ordered In₀.₇₅Ga₀.₂₅Sb in P4̄3m; r²SCAN; excess enthalpy over a mechanical mixture of F4̄3m GaSb and F4̄3m InSb 12.20 meV/atom